Simulation summary

Si(110), with one H on each top Si atom, etch step (*Si)(*SiH)2SiF + HF(g) + NH3(g) → (*Si)(*SiH)SiF2 + *SiH2 + NH3(g) (HF breaking the Si-Si chain bond, with NH3 as the proton's relay), 1.25 nm² cell | transition-state theory on HSE06-D3(BJ)//r2SCAN+rVV10 (remark: r2SCAN+rVV10 missed its lab check on barriers) | common logarithm of the rate coefficient in s⁻¹ for crossing the barrier from the adsorbed state at 25 °C: -11.7 | common logarithm of the rate coefficient in s⁻¹ for crossing the barrier from the adsorbed state at 250 °C: -1.7 | common logarithm of the rate coefficient in s⁻¹ for crossing the barrier from the adsorbed state at 600 °C: 3.7